According to revPBE+D3(BJ), Mg2SnGeO6 (R3) has a lowest optical phonon at the zone centre (negative if imaginary) of 170.0 cm⁻¹. According to MACE-MPA-0 (machine-learned potential), Zr₄O₇S (Pmm2, no. 25) (remark: without LO-TO splitting) has a highest zone-center phonon frequency of 613 cm-1. According to DFT (r2SCAN), Cd₂SSe (R3̄m, no. 166) has a density of 6.433 g/cm³, a mean distance to the nearest neighbour of 2.772 Å, a lattice constant a of 3.943 Å, a lattice constant c of 19.32 Å and a mean distance from the Cd site to its 6 nearest neighbours of 2.788 Å. According to MACE-MPA-0 (machine-learned potential), PbZrO₃ (Pm3̄m, no. 221) (lattice parameters set to PbTiO₃ values) has a shear modulus (Hill average) of 97.43 GPa, a Young's modulus (Hill average) of 263.9 GPa, an elastic constant C11 of 576.7 GPa, an elastic constant C12 of 163.7 GPa and an elastic constant C44 of 55.79 GPa. At the DFT-LDA level, Cs₂TeSe₂ (Cmc2₁, no. 36) (+0.8% uniaxial strain parallel to [010]) shows a hole mass (harmonic mean over directions) of 1.247 m_e. At the DFT (PBEsol) level, ZrTiSi₂ (Pmc2₁, no. 26) ((001) plane strained biaxially by +1.2%) shows a longest distance from Si to its first shell of neighbours of 2.855 Å and a strain normal to the (001) plane of -0.990 %. At the MACE-MPA-0 (machine-learned potential) level, CoNi₃ (Cmmm, no. 65) (remark: without LO-TO splitting) shows a highest zone-center phonon frequency of 283 cm-1. At the MACE-MPA-0 (machine-learned potential) level, Ga₂AlPAs₂ (C2, no. 5) (+2.25% equibiaxial strain in (001), other strain components zero) shows an energy relative to the unstrained cell of 11.60 meV/atom and a mean in-plane stress, positive in tension of 3.433 GPa.